First-principles data

At the HSE06-D3(BJ) on r2SCAN+rVV10 geometries level, monolayer HfS2 supported by a polar CuInP2S6 monolayer (√3×√3 on 1×1 cells, rotated by 30°, the polar layer strained to fit, the polar layer's dipole away from HfS2, which lies on its side without the Cu) (remark: not checked against measurements) shows an electrostatic potential jump across the slab, top minus bottom vacuum of -0.514 V.

According to HSE06-D3(BJ) on r2SCAN+rVV10 geometries, monolayer GaSe-type GaTe on a polar monolayer of α-In2Se3 (1×1 on 1×1 cells, the polar layer strained to fit, the polar layer's dipole away from GaSe-type GaTe, which lies on its sixfold side) (remark: not checked against measurements) has an electrostatic potential jump across the slab, top minus bottom vacuum of -1.137 V.

At the HSE06-D3(BJ) on r2SCAN+rVV10 geometries level, a PtS2 monolayer on a polar α-In2Se3 monolayer (2×2 on √3×√3 cells, rotated by 30°, the polar layer strained to fit, the polar layer's dipole away from PtS2, which lies on its sixfold side) (remark: not checked against measurements) shows an electrostatic potential jump across the slab, top minus bottom vacuum of -1.379 V.

At the HSE06-D3(BJ) on r2SCAN+rVV10 geometries level, the 2D heterojunction of monolayer WS2 and polar α-In2Se3-structured monolayer Al2Se3 (2×2 on √3×√3 cells, rotated by 30°, the polar layer strained to fit, the polar layer's dipole towards WS2, which lies on its fourfold side) (remark: not checked against measurements) shows an electrostatic potential jump across the slab, top minus bottom vacuum of 1.973 V.

At the HSE06-D3(BJ) on r2SCAN+rVV10 geometries level, the 2D heterojunction of monolayer InSe and polar α-In2Se3-structured monolayer Ga2Te3 (1×1 on 1×1 cells, the polar layer strained to fit, the polar layer's dipole towards InSe, which lies on its fourfold side) (remark: not checked against measurements) shows an electrostatic potential jump across the slab, top minus bottom vacuum of 0.898 V.

At the HSE06-D3(BJ) on r2SCAN+rVV10 geometries level, the 2D heterojunction of monolayer BN and polar α-In2Se3-structured monolayer Ga2Se3 (√7×√7 on √3×√3 cells, rotated by 11°, the polar layer strained to fit, the polar layer's dipole away from BN, which lies on its sixfold side) (remark: not checked against measurements) shows an electrostatic potential jump across the slab, top minus bottom vacuum of -1.128 V.

According to HSE06-D3(BJ) on r2SCAN+rVV10 geometries, monolayer WS2 on a polar monolayer of CuInP2Se6 (2×2 on 1×1 cells, the polar layer strained to fit, the polar layer's dipole away from WS2, which lies on its side without the Cu) (remark: not checked against measurements) has an electrostatic potential jump across the slab, top minus bottom vacuum of -0.381 V.

At the HSE06-D3(BJ) on r2SCAN+rVV10 geometries level, ML AlS (GaSe prototype) atop polar ML α-In2Se3 (2×2 on √3×√3 cells, rotated by 30°, the polar layer strained to fit, the polar layer's dipole towards GaSe-type AlS, which lies on its fourfold side) (remark: not checked against measurements) shows an electrostatic potential jump across the slab, top minus bottom vacuum of 1.403 V.